Calculated properties

LaBiAl2O6 [P4/nbm] | HSE06@PBE | calculated electronic band gap: 4.32 eV